First-principles data

Ba2Sr3Ca4(100) surface (space group C2/m), 8.3 Å film by PBEsol => density of states within about 0.2 eV of the Fermi energy 1.449 states/eV per atom